Simulation summary

[r2SCAN-D4/SMD//B3LYP-D4 with no outer waters and a literature proton hydration energy] aqueous half-reaction [MoCl4(H2O)2] + e⁻ ⇌ [MoCl4(H2O)2]⁻ (remark: the same calculation in ωB97M-V/SMD missed its lab check; the method's mean absolute error on like measurements is 0.26 V): standard reduction potential vs. SHE = 0.44 V
[r2SCAN-D4/SMD//B3LYP-D4 with 12 explicit outer waters] aqueous half-reaction [Pt(OH)2(H2O)4]²⁺ + 2 H⁺ + 2 e⁻ ⇌ [Pt(H2O)4]²⁺ + 2 H2O (remark: the method's mean absolute error on like measurements is 0.30 V): standard reduction potential vs. SHE = 0.72 V
[LC-ωPBE-D3(BJ)/SMD//B3LYP-D4 with no outer waters] the aqueous half-reaction [Sn(OH)2(H2O)4]²⁺ + 2 H⁺ + 2 e⁻ ⇌ [Sn(H2O)5]²⁺ + H2O (remark: the same calculation in ωB97M-V/SMD missed its lab check; the method's mean absolute error on like measurements is 0.44 V): standard reduction potential vs. SHE = 0.39 V
[ωB97M-V/C-PCM//B3LYP-D4 with no outer waters] the aqueous half-reaction [VO2Cl(OH)]⁻ + H2O + H⁺ + e⁻ ⇌ [VOCl(OH)2(H2O)]⁻ (remark: the same calculation in ωB97M-V/SMD missed its lab check): standard reduction potential vs. SHE = 0.59 V
[ωB97M-V/C-PCM//B3LYP-D4 with no outer waters] aqueous half-reaction [TiO(OH)3]⁻ + H2O + H⁺ + e⁻ ⇌ [Ti(OH)4(H2O)]⁻ (remark: the same calculation in ωB97M-V/SMD missed its lab check): standard reduction potential vs. SHE = -0.83 V
[r2SCAN-D4/SMD//B3LYP-D4 with 12 explicit outer waters] aqueous half-reaction [MoO2F4]²⁻ + H⁺ + e⁻ ⇌ [MoOF4(OH)]²⁻ (remark: the method's mean absolute error on like measurements is 0.30 V): standard reduction potential vs. SHE = -0.13 V
[r2SCAN-D4/SMD//B3LYP-D4 with 12 explicit outer waters] aqueous half-reaction [SnF4(OH)2]²⁻ + 2 H⁺ + 2 e⁻ ⇌ [SnF4]²⁻ + 2 H2O (remark: the method's mean absolute error on like measurements is 0.30 V): standard reduction potential vs. SHE = -0.01 V
[ωB97M-V/SMD//B3LYP-D4 with no outer waters] aqueous half-reaction [Cr(OH)2(H2O)4]⁺ + H⁺ + e⁻ ⇌ [Cr(OH)(H2O)4]⁺ + H2O (remark: this method missed its lab check; the method's mean absolute error on like measurements is 0.49 V): standard reduction potential vs. SHE = -0.10 V
[ωB97M-V/SMD//B3LYP-D4 with 12 explicit outer waters] aqueous half-reaction [Cu(CH4N2S)(H2O)5]²⁺ + e⁻ ⇌ [Cu(CH4N2S)(H2O)3]⁺ + 2 H2O, ligand, in any protonation state: thiourea (remark: the method's mean absolute error on like measurements is 0.19 V): standard reduction potential vs. SHE = 0.49 V
[ωB97M-V/SMD//B3LYP-D4 with 12 explicit outer waters] the aqueous half-reaction [RuOF4(OH)]⁻ + 2 H⁺ + 2 e⁻ ⇌ [RuF4(OH)(H2O)]⁻ (remark: the method's mean absolute error on like measurements is 0.19 V; a closed shell was kept, though an open one is lower): standard reduction potential vs. SHE = 1.92 V
[r2SCAN-D4/SMD//B3LYP-D4 with no outer waters] electrode reaction [Sn(OH)5(H2O)]⁻ + 2 H⁺ + 2 e⁻ = [Sn(OH)3]⁻ + 3 H2O in water (remark: the same calculation in ωB97M-V/SMD missed its lab check; the method's mean absolute error on like measurements is 0.26 V): standard reduction potential vs. SHE = 0.16 V
[PBE0-D3(BJ)/SMD//B3LYP-D4 with 12 explicit outer waters] aqueous half-reaction [Co(H2O2)(O2)(H2O)4]⁺ + e⁻ ⇌ [Co(HO2)2(H2O)3] + H2O, ligand, in any protonation state: peroxide (remark: the method's mean absolute error on like measurements is 0.19 V; a ligand is largely a radical, so the oxidation state is only formal): standard reduction potential vs. SHE = 0.59 V